formula	system	theory	remark	A_iso(²⁹Si) [MHz]	²⁹Si anisotropic HFCC A_aniso (A∥ = A_iso + 2A_aniso) [MHz]
diamond cubic Si	substitutional Ti atom (Ti_Si), charge -1, spin 1/2, about D2d symmetry, nucleus: Si with 4 Si at 2.35 to 2.36 Å, 7.71 Å from the atom with the most spin, mean of 4 alike	DFT-HSE06	sensitive to the k-mesh; the isotropic part lacks core polarization	0.97	0.11